crystal	symmetry	theory	enthalpy of formation [eV/atom]	observed
Sc4Te5Se	C2/m	r2SCAN	-1.44	-
HfTa3C4	Pm-3m	r2SCAN	-0.80	-
AgAlSnTe4	I-4	r2SCAN+rVV10	-0.30	-
Pd4InSi	Pnma	PBEsol	-0.63	-
ceria (cerium dioxide)	Fm-3m	HSE06	-3.47	formation enthalpy = -1088.7 kJ/mol (cerianite, 298.15 K)
Na3Ca4(PO4)3(TeO3)	P63	r2SCAN	-2.73	-
rock-salt zirconium nitride	-	PBEsol	-1.93	formation enthalpy = -88 kcal/mol (rock-salt, 298 K)
Ca5Ga3	I4/mcm	r2SCAN	-0.44	-
GdMgNi4	F-43m	r2SCAN	-0.31	-
BiMoO4	P-1	r2SCAN	-1.75	-
KTe3O6F	R-3	r2SCAN+rVV10	-1.47	-
SbAsTeSe2	R3m	r2SCAN+rVV10	-0.12	-
LaGe	Cmcm	r2SCAN	-0.94	-
cobalt aluminate	Fd-3m	r2SCAN	-2.72	formation enthalpy = -1947 kJ/mol (298 K)
Ni(NO3)2·2H2O	P21/c	r2SCAN+U+rVV10	-0.81	-
YAl2Ge2	P-3m1	r2SCAN	-0.48	-